{"formula": "Hf4Al2CB", "sg": "P-3m1", "xc": "HISS+SOC", "density of states N(E) averaged over approximately EF ± 0.2 eV [states/eV per atom]": 0.309}